Simulation summary

ZnSr2O3 (space group #71) by r²SCAN+rVV10 (remark: doubtful) => mean electron mass 0.63 electron masses
Ni4Au (space group R-3m), at 8 GPa by DFT-PBEsol => lowest optical phonon at the zone centre (negative if imaginary) 62.98 cm⁻¹
Pd2Pt (space group #164), +1% isotropic strain within the (0001) plane by DFT (r2SCAN) (remark: without LO-TO splitting) => top optical phonon 199 cm⁻¹
In2Al5As4P3 (space group R3m) by optB88-vdW => calculated band gap 0.88 eV
Ba4CaS5 (space group R-3m) by MACE-MPA-0 (machine-learned potential) (remark: without LO-TO splitting) => top optical phonon 254 cm⁻¹
NbScO4 (space group #88) by DFT-PBEsol => volume 10.8 Å³ per atom
GaSr2O4 (space group #139), using the Sr2AlO4 cell parameters by TPSS => calculated band gap 0.00 eV
Ni2C (space group #58) by rMS-RPBEl => density of states within about 0.2 eV of the Fermi level 0.239 states/eV per atom
Pd2PtMg (space group #123) by SCAN (remark: doubtful) => mean Fermi velocity 3.675 10⁵ m/s
NbSi2 (space group #63) by hybrid DFT (HSE06) (remark: without LO-TO splitting) => top optical phonon 446 cm⁻¹
Ba2SrCl6 (space group P-62m) by AM05 => calculated smallest direct gap 4.376 eV
NiRbAsF6 (space group #143), using the RbNiSbF6 cell parameters by PBEsol+DMFT => calculated band gap 6.66 eV